compound; system; functional; remark; result
HfO2:Sc (Pca2₁, 6.25% cation-site substitution, 1.56% of O sites vacant for charge balance); (111) film, biaxial strain ε = +2%, one quasi-random cation arrangement in a Hf30Sc2O63 cell; r²SCAN+rVV10; -; "effective coordination number of Sc 6.0; average bond distance of Sc to its bonded neighbors 2.142 Å; effective coordination number of Hf 6.6; average bond distance of Hf to its bonded neighbors 2.137 Å; effective coordination number of O 3.4; average bond distance of O to its bonded neighbors 2.138 Å"
antipolar orthorhombic (Pbca) Hf0.5Zr0.5O2 with Y on 3.12% of the cation sites, Sc on 3.12% of the cation sites and compensating vacancies on 1.56% of the O sites; stress-free, one quasi-random Hf15Zr15YScO63 cell; r²SCAN+rVV10; -; "effective coordination number of Sc 5.9; average bond distance of Sc to its bonded neighbors 2.119 Å; effective coordination number of O 3.4; average bond distance of O to its bonded neighbors 2.139 Å"
tetragonal (P42/nmc) HfO2 with Sc on 12.5% of the cation sites and Ta on 12.5% of the cation sites; stress-free, one quasi-random Hf24Sc4Ta4O64 cell; r²SCAN+rVV10; the tetragonal cell is distorted, and is tetragonal only on average; "effective coordination number of Sc 6.1; average bond distance of Sc to its bonded neighbors 2.137 Å; effective coordination number of Hf 6.6; average bond distance of Hf to its bonded neighbors 2.129 Å; effective coordination number of Ta 5.7; average bond distance of Ta to its bonded neighbors 1.999 Å"
Hf0.5Zr0.5O2 in the tetragonal P42/nmc structure with Sc replacing 6.25% of the cations and F replacing 3.12% of the anions; unstressed, disorder represented by a single Hf15Zr15Sc2O62F2 quasirandom cell; r²SCAN+rVV10; -; "effective coordination number of Sc 6.1; average bond distance of Sc to its bonded neighbors 2.114 Å; effective coordination number of Hf 6.4; average bond distance of Hf to its bonded neighbors 2.129 Å; effective coordination number of Zr 6.7; average bond distance of Zr to its bonded neighbors 2.156 Å"
antipolar o-ZrO2 (Pbca) with 6.25% Sc cation substitution compensated by 1.56% vacancies on the O sublattice; coherent with the (111) plane of the polar phase at 0% biaxial strain, in its own most stable orientation, one SQS supercell (Zr30Sc2O63); r²SCAN+rVV10; -; "effective coordination number of Sc 6.3; average bond distance of Sc to its bonded neighbors 2.145 Å; effective coordination number of Zr 6.8; average bond distance of Zr to its bonded neighbors 2.147 Å; effective coordination number of O 3.4; average bond distance of O to its bonded neighbors 2.145 Å"
Hf0.5Zr0.5O2:Sc (Pca2₁, 6.25% cation-site substitution, 1.56% of O sites vacant for charge balance); (001) film, biaxial strain ε = 0%, one quasi-random cation arrangement in a Hf15Zr15Sc2O63 cell; r²SCAN+rVV10; -; "effective coordination number of Sc 6.2; average bond distance of Sc to its bonded neighbors 2.137 Å; effective coordination number of Hf 6.7; average bond distance of Hf to its bonded neighbors 2.129 Å; effective coordination number of Zr 6.7; average bond distance of Zr to its bonded neighbors 2.142 Å"
antipolar orthorhombic (Pbca) ZrO2 with Sc on 6.25% of the cation sites and Ta on 6.25% of the cation sites; stress-free, one quasi-random Zr28Sc2Ta2O64 cell; r²SCAN+rVV10; -; "effective coordination number of Sc 6.8; average bond distance of Sc to its bonded neighbors 2.167 Å; effective coordination number of Zr 6.8; average bond distance of Zr to its bonded neighbors 2.147 Å; effective coordination number of Ta 6.8; average bond distance of Ta to its bonded neighbors 2.051 Å"
Sc-doped wurtzite AlN with Sc on 33.3% of cation sites, confined to alternate (0001) planes; fully relaxed Al32Sc16N48 supercell; r²SCAN+rVV10; -; "effective coordination number of Sc 3.9; average bond distance of Sc to its bonded neighbors 2.044 Å; effective coordination number of Al 4.0; average bond distance of Al to its bonded neighbors 1.919 Å; effective coordination number of N 3.8; average bond distance of N to its bonded neighbors 1.950 Å"